Compound  Symmetry  Case  Theory  Remark  Result
Al₂BAs₃  Imm2, orthorhombic  neutral B vacancy (V_B), 30-atom host supercell  MS1  -  theoretical widest gap near the Fermi level 1.197 eV; theoretical gap between filled and empty levels 0.000 eV
Ti₃Ge  Cmcm, orthorhombic  -  DFT (r2SCAN)  -  volume 16.0 Å³ per atom
orthorhombic YPdAl (001) surface  -  15.3 Å thick layer  DFT (PBEsol)  -  density of states within about 0.2 eV of the Fermi level 0.642 states/eV per atom
Y₂Fe₃Al  R3̄m, rhombohedral  neutral O interstitial (Oᵢ), 24-atom host supercell  DFT (r2SCAN)  -  density of states within about 0.4 eV of the Fermi level 0.880 states/eV per atom; spin polarisation near the Fermi level -39.85 %; net spin moment of the cell 22.3 μB; largest spin moment on one atom 2.639 μB
Ga5Al3As6Sb2  Pm  Se substituting for Sb (next to 1 Al and 3 Ga), 1 in 4  r2SCAN+D3(BJ)-ATM  doubtful  substitution energy -0.07 eV
Sr₂SnO₄  Cmce, orthorhombic  In incorporated on the Sn sublattice (In_Sn), 1 out of 4  WC  doubtful: it includes the strain energy of another functional's geometry  substitution energy 2.29 eV
TiPo (101̄0) surface  P6₃/mmc, hexagonal  12.9 Å thick layer  rev-vdW-DF2  -  work function 4.11 eV
Bi₂TaNbO₈  P2, monoclinic  -  DFT (PBEsol)  -  theoretical band gap 2.37 eV
Sn₂Ge₃Te₅ (010) surface  Cm, monoclinic  4.3 Å thick layer  PET-MAD-S 1.6 (machine-learned potential)  -  surface energy 0.20 J/m²
HfFeIrGa  F4̄3m, cubic  Os incorporated on the Ir sublattice (Os_Ir), 1 out of 8  DFT (r2SCAN)  -  lattice constant a 6.150 Å; mean distance from the doped site to its 8 nearest neighbours 2.645 Å; change in volume per atom 0.074 %
Rb₂ZrCl₄Br₂  I4/m, tetragonal  -  HSE12  doubtful  electron effective mass 2.19 electron masses
Mn₃Ga (101̄0) surface  P6₃/mmc, hexagonal  13.2 Å thick layer  HSE12s  not the ground state; doubtful: it includes the strain energy of another functional's geometry  surface energy 0.12 J/m²
AgMnO4  P21/c  (010) surface, 12.5 Å film  DFT (PBEsol)  -  electron affinity 5.56 eV
MgZn₂S₃ (100) surface  I4̄m2, tetragonal  5.8 Å thick layer  AM05  doubtful: it includes the strain energy of another functional's geometry  surface energy 0.58 J/m²
Ti3TaAl4  C2/m  neutral H interstitial, 32-atom cell, from the pure elements  optB88-vdW  doubtful: it includes the strain energy of another functional's geometry  formation energy 0.07 eV
Sr2SiGeH12  R-3m  -  PBEsol+D3  doubtful  hole mass (harmonic mean over directions) 0.601 m_e